[HSE06 + spin-orbit coupling] ordered Sn0.8Ge0.2Te (I4, No. 79): undoped Seebeck coefficient (300 K) = 107 μV/K, undoped Seebeck coefficient (600 K) = 102 μV/K, undoped Seebeck coefficient (900 K) = 78 μV/K
[r2SCAN + spin-orbit coupling] Sc4OsCl4 (C2/c) (remark: The undoped crystal's own electrons and holes change the coefficient by 10 μV/K or more up to 10¹⁸ per cm³ at 600 K and up to 10²⁰ at 900 K, and the second set's often at heavier doping and lower temperature too. Those values hang on the gap, and on giving electrons and holes the same relaxation time. r2SCAN usually makes a gap too narrow. HSE06 gives these bands a gap of 1.30 eV): undoped Seebeck coefficient (best conducting, 600 K) = 496 μV/K, undoped Seebeck coefficient (best conducting, 900 K) = 381 μV/K, undoped Seebeck coefficient (second, 600 K) = -654 μV/K, undoped Seebeck coefficient (second, 900 K) = -500 μV/K, undoped Seebeck coefficient (third, 600 K) = -629 μV/K, undoped Seebeck coefficient (third, 900 K) = -474 μV/K
[r2SCAN + spin-orbit coupling] AlAgSiTe4 (I-4, No. 82): undoped Seebeck coefficient (600 K) = -168 μV/K, undoped Seebeck coefficient (900 K) = -158 μV/K
[r2SCAN + spin-orbit coupling] BaAu2 (P6/mmm) (remark: The undoped crystal's own electrons and holes change the coefficient by 10 μV/K or more up to 10²¹ per cm³ at 300 K, up to 10²¹ at 600 K and up to 10²¹ at 900 K, and the second set's often at heavier doping and lower temperature too. Those values, of which some even have their sign reversed, hang on the overlap, and on giving electrons and holes the same relaxation time. r2SCAN can close a real gap. HSE06 gives these bands no gap): undoped Seebeck coefficient (300 K) = -7 μV/K, undoped Seebeck coefficient (600 K) = -13 μV/K, undoped Seebeck coefficient (900 K) = -17 μV/K